Task: estimate the PBE0-D3(BJ)/SMD//B3LYP-D4 result for the aqueous cleavage of the Si-Si bond of SiH3-SiH3 (a cluster model of silicon) by OH⁻ (4 further explicit waters, etchant at 1 mol/L, associative path) (remark: this method missed its lab check; the change with temperature is unreliable).
Answer: log10(k_Eyring/s⁻¹) per bond at 80 °C with 1 mol/L etchant 4.2

Q: What does HSE06 on r2SCAN geometries give for an O atom (bonded to 4 Zn; 2.97 Å from the defect) at an O vacancy holding one H (charge +1; as H on metal; the missing O was bonded to 1 Ga and 2 Zn; nearest metals Zn at 1.8 Å, Ga at 1.8 Å, Ga at 2.8 Å, Zn at 2.9 Å and Zn at 3.4 Å) in amorphous In-Ga-Zn-O (In:Ga:Zn = 1:3:6) (remark: such values missed their lab check; a learned potential made the glass; the sign means little, as η is near 1)?
A: The ¹⁷O QCC (C_Q) is 1.07 MHz.

Task: estimate the DFT-HSE06 result for Ru on Ti's site in tetragonal SrTiO3 (I4/mcm) (charge -1, spin 1/2, about C4h symmetry) (remark: some of the distortion may be the host's own).
Answer: integrated spin density summed over all O sites 0.21 electrons, integrated spin density summed over all Ru sites 0.80 electrons, integrated spin density summed over all Sr sites 0.00 electrons and integrated spin density summed over all Ti sites -0.01 electrons

Task: estimate the DD-r2SCAN result for a Be-for-Al substitution neighboring a Ca-for-Al substitution in aluminum nitride (AlN) (lowest-energy structure taken separately for each charge) (remark: not checked against measurements).
Answer: minimum principal component of the elastic dipole tensor, charge state -1, Fermi level at the valence band maximum (positive for expansion) 2.4 eV, intermediate principal component of the defect elastic dipole in charge state -1, Fermi energy at the valence-band maximum, positive for a defect that expands the host 14.0 eV and maximum eigenvalue of the elastic dipole tensor Pij for q = -1 and EF = E_VBM (positive = expansive) 16.2 eV

Q: What does DFT-HSE06 give for an Al-for-Si substitution neighboring a B-for-Si substitution in sinoite (Si2N2O) (charge -1, spin 1/2, about C1 symmetry, nucleus: Si with 1 O at 1.62 Å and 3 N at 1.70 to 1.77 Å, 1.77 Å from the atom with the most spin) (remark: the isotropic part lacks core polarization)?
A: The Si-29 contact hyperfine constant is 30.8 MHz and the axial component b of the ²⁹Si hyperfine tensor (A∥ = a + 2b) is 0.37 MHz.

Task: estimate the DD-PBE0 on HSE06 geometries result for an Y-for-Zr substitution neighboring an O vacancy defect in monoclinic ZrO2 (charge 0, spin 1/2, on the O site with 3 Zr at a mean 2.09 Å, about C1 symmetry, nucleus: Zr with 7 O at 2.06 to 2.27 Å, 3.4 Å from the atom with the most spin) (remark: hardly checked against measurements for such a metal; the orbital term is left out, and may be large; the isotropic part lacks core polarization).
Answer: ⁹¹Zr anisotropic hyperfine coupling constant b (A∥ = a + 2b) -0.43 MHz

Task: estimate the r2SCAN+rVV10 with HSE06 band edges result for Re on Mg's site in MgZnSe2 (P-4m2) (an ordered alloy, with the pure elements as reservoirs) (remark: not checked against measurements).
Answer: formation energy with the Fermi level at midgap 5.70 eV and lowest-formation-energy charge state at midgap 1 e

Task: estimate the r2SCAN+rVV10 result for AsH3 on hydroxylated β-Ga2O3(010) with 5.8 nm⁻² terminal and 5.8 nm⁻² bridging OH (not dissociated, surface concentration 0.73E14 cm-2).
Answer: E_def,surf 0.06 eV, adsorbate strain energy (distortion/interaction analysis) 0.01 eV, ΔE_int of the deformed adsorbate and slab -0.49 eV, nonlocal dispersion contribution to the adsorption energy -0.21 eV, change in zero-point energy upon adsorption 0.05 eV and highest-frequency harmonic mode of the adsorbate 2234 cm-1

Q: What does RPBE give for diffusion of the interstitial Cu along the Σ17 (410)[001] symmetric tilt grain boundary in rock-salt TiN (remark: not checked against measurements)?
A: The [001] migration barrier is 0.43 eV.

Task: estimate the r2SCAN + one-dimensional multiphonon theory with HSE06 coupling result for a C vacancy defect neighboring a H interstitial in 4H-SiC (C_k site, net magnetic moment 1 μB when the charge is 0 and 0 μB when it is -1) (remark: from an extrapolated curve; other routes probably dominate; such values missed their lab check badly, and real capture can be far faster).
Answer: direct MPE hole capture cross section at 300 K (initial charge -1) 2.9e-23 cm²

Task: estimate the r2SCAN+rVV10 on rescaled r2SCAN geometries result for N trapped at a vacancy of Al in cubic intermetallic Ni3Al (Pm-3m, no. 221) (5 Ni adjacent to N, one Ni atom relocated from its regular position to one of the Al sites) (remark: not checked against measurements; run without spin, though r2SCAN would give the crystal moments).
Answer: binding energy Eb between the vacancy and the N interstitial (zero-point vibrations omitted, positive if binding is favourable) 0.42 eV and N–vacancy binding energy (relative to interstitial N, positive for attraction, with r2SCAN ZPE correction) 0.43 eV

Q: What does DFT-r2SCAN give for an ordered alloy with Ga on 1 of 16 Cu sites in Cu (Fm-3m, no. 225) (neutral Cu15Ga cell of space group Im-3m, uniaxial tension along [110], other stress components relaxed)?
A: The deformation energy ΔE at 8.1% strain in tension is 20.2 meV/atom, the deformation energy ΔE at 8.8% strain in tension is 22.2 meV/atom and the deformation energy ΔE at 10% strain in tension is 26.0 meV/atom.

Task: estimate the PBEsol on r2SCAN geometries result for a Re-for-Pt substitution in cubic intermetallic PtAl2 (Fm-3m, no. 225) (chemical potentials bounded by the elemental phases or spontaneous vacancy formation, competing compounds not considered) (remark: not checked against measurements).
Answer: dissolution energy of Re from bulk Re (Pt-rich) 3.57 eV and dissolution energy of Re from bulk Re (Al-rich) 0.97 eV

Task: estimate the RPBE//rev-vdW-DF2 result for IrCl(CO)3 adsorbed on Si-precovered Ir(111) with 7.8 Si atoms per nm² (slab cell with a surface area of 1.03 nm²) (remark: the same calculation in rev-vdW-DF2 missed its lab check on clean surfaces; a bond is so stretched that an adsorbate may be little more than its pieces; it may split as it lands).
Answer: adsorption energy ΔE_ads (exothermic negative) -0.91 eV and adsorption energy difference from the bare surface (positive if weaker) 0.64 eV

Q: What does HSE06 (partly with r2SCAN force constants) + T-matrix and Boltzmann transport give for P on Zn's site in zinc-blende ZnSe (F-43m) (charge +1, no free-carrier scattering, 1e20 defects/cm³, 300 K, relaxation-time approximation) (remark: the same calculation in r2SCAN missed its lab check on dopants that give free carriers; the defect's scattering is probably a little low; from a small supercell, whose images affect the defect strongly; rough, as an atom is too loosely held to be harmonic)?
A: The cut-off frequency below which phonon modes account for 50% of the lattice heat conduction is 2.0 THz and the phonon mean free path at 50% cumulative thermal conductivity is 22 nm.

Task: estimate the rev-vdW-DF2 result for an ordered monolayer of the phosphonic acid C6H7O3P (R-PO(OH)2 → RPO3H* + ½ H2, R = phenyl) on bare Pd(111) substrate (remark: this kind of calculation missed its lab check; r2SCAN+rVV10's magnetism here may be an artefact; at one density or more, without spin, though the layer may be magnetic).
Answer: surface coverage that minimizes the energy per molecule (out of 3.81, 4.36 and 5.09) 3.81 molecules/nm²

Q: What does RPBE//rev-vdW-DF2 give for the reaction HI* → H* + I* on Ru(0001) precovered with 1.9 (EtCp) per nm² (slab cell with a surface area of 1.59 nm²) (remark: any barrier to entering the layer is left out)?
A: The ETS relative to the gas-phase reactant is 0.60 eV.

Q: What does r2SCAN+rVV10 give for one He atom in non-crystalline GeO2 (at one cell's bottleneck, in a ring of 7 Ge and 7 O atoms, centred 1.95 Å from the nearest atom of the undisturbed glass, closest contact He to O 2.32 Å) (remark: not checked against measurements; a learned potential made the glass)?
A: The activation energy of permeability (peak of the lowest-barrier path across the glass, gas-phase reference) is 0.42 eV, the Ea for diffusion (highest transition state on the easiest route through the glass vs. the most stable site) is 0.45 eV and the ZPE correction to the permeation barrier is 0.05 eV.

Task: estimate the rev-vdW-DF2 result for an antiparallel (AP) bilayer with MgCl2 above HfS2 in the sliding transition from initial AbC AcB to final AbC BaC stacking (site order bottom to top, uppercase = anion, coherently strained layers) (remark: not checked against measurements; this method probably binds layers somewhat too strongly).
Answer: interlayer binding energy density in AbC AcB stacking 14.64 meV/Å², energy barrier for layer sliding, leaving AbC AcB stacking 14.18 meV per unit cell, sliding energy barrier per unit area, starting from AbC AcB stacking 1.247 meV/Å² and energy barrier for layer sliding, leaving AbC BaC stacking 6.98 meV per unit cell

Task: estimate the r2SCAN+rVV10 result for the etch step (*Si)GeF3 + HF(g) → *SiH + GeF4(g) (HF breaking the last Ge-Si back bond; once the site has reacted with 2 HF) on Si0.5Ge0.5(100)-(2×1):H (one H per dimer atom) (initial d(Ge-F) = 1.73, 1.75, 1.75 Å and d(Ge-Si) = 2.39 Å at the reacting Ge, 2.39 Å bond broken, cell area 1.22 nm²) (remark: not checked against measurements; one random arrangement of the alloy).
Answer: energy of adsorption before reaction (negative = favourable) -0.46 eV

Q: What does DFT-r2SCAN give for hexagonal titanium aluminum nitride (Ti2AlN) (P63/mmc, no. 194) (MAX structure, stretched along [2-1-10] with every other stress component held at zero)?
A: The deformation energy ΔE at 1% strain in tension is 1.2 meV/atom, the deformation energy ΔE at 2.5% strain in tension is 7.4 meV/atom, the deformation energy ΔE at 5% strain in tension is 27.6 meV/atom, the deformation energy ΔE at 7.5% strain in tension is 58.0 meV/atom, the deformation energy ΔE at 10% strain in tension is 96.4 meV/atom and the deformation energy ΔE at 12.5% strain in tension is 141.5 meV/atom.

Task: estimate the r2SCAN ΔSCF on r2SCAN+rVV10 geometries result for a surface Ni atom (bonded to 5 Si, and to I and Ti of the adsorbate; level with the adsorbate-free surface's top heavy atom) beside intact adsorbed TiI4 on clean NiSi(010) (Pnma setting, b the shortest axis) (at a coverage of 0.89/nm²) (remark: its lab check passed, but had no case like this; the thin slab distorts; the surface is metastable, as it has a lower form; partly dissociated, with a bond stretched by over 18%; at best metastable, as a reacted form is lower).
Answer: Ni 2p3/2 binding energy shift relative to the substrate peak -1.03 eV, Ni 2p3/2 core-level shift excluding final-state screening, relative to the same line of the substrate -0.83 eV and relaxation contribution to the Ni 2p3/2 chemical shift with respect to the substrate peak -0.20 eV

Task: estimate the r2SCAN ΔSCF on r2SCAN+rVV10 geometries result for a surface Al atom (bonded to 4 O, and to O of the adsorbate; 1.8 Å below the adsorbate-free surface's top heavy atom) beside intact adsorbed Hf(OiPr)4 on amorphous Al2O3 with 7.2 OH per nm² (coverage 0.45 per nm²) (remark: its lab check passed, but had no case like this; one small patch, and a learned potential made the glass; the surface is metastable, as it has a lower form; its calibration, in a metal, may not carry over).
Answer: Al 2p3/2 binding energy (referenced to the vacuum level of the adsorbate-free surface, calibrated to one measured line) 79.50 eV

Task: estimate the DFT-r2SCAN result for an N vacancy plus H close to the interface between SiO2 and the (1-100) face of GaN (GaN side of interface 1, d = 0.5 Å) (remark: one site in one model; one charge is only metastable; the passivant doesn't stay bonded at the defect; the same calculation in HSE06 missed its lab check).
Answer: E(0/-1) − EV, with EV of GaN 2.74 eV